Within MS-B86bl, a slab model of the (10-10) surface of YbAuSb (~8 Å thick) is found to have a work function Φ of 4.23 eV.
Within GGA-PBEsol, the (0001) surface of Ca2Y2Au3 (R-3m) (16.3 Å film) is found to have a work function Φ of 2.77 eV.